Simulation summary

Interstitial P in BN (F-43m) (charge +1, no free-carrier scattering, 1e20 defects/cm³) was studied in PBEsol (partly with r2SCAN force constants) + T-matrix and Boltzmann transport (remark: the same calculation in r2SCAN missed its lab check on dopants that give free carriers; the defect's scattering is probably a little low), where its lattice thermal conductivity suppression (1 − κL/κL,0) at 300 K equals 72 % and its additional thermal resistivity at 300 K equals 2.9 m K/kW.